Computed values

PET-MAD-S 1.6 (machine-learned potential) gives Zr4SiCdC2 [P-6m2] a second-order elastic constant C44 of 37.25 GPa, a Poisson's ratio (Voigt–Reuss–Hill average) of 0.314, an isotropic aggregate V_P of 5.461 km s⁻¹, a polycrystalline transverse sound velocity of 2.843 km s⁻¹ and a Debye temperature from elastic constants of 366.1 K.

r2SCAN+rVV10 predicts that TiZrSSe3 [Pm] (uniaxial strain ε = +1.5% along [001]) has a strain energy of 1.754 meV per atom and an applied uniaxial stress (σ > 0 for tension) of 1.733 GPa.

vdW-DF3-opt2 predicts that palladium monoselenide [R-3m] has a formation energy of -0.21 eV atom⁻¹.

In the lab, unstrained CoFe (Pm-3m) shows a saturation moment per atom of 2.4 μB (nearly complete atomic order). DFT (PBEsol) predicts that B2 CoFe [Pm-3m] (+3% biaxial strain in the (110) plane) has a net magnetization of 2.25 μB per atom.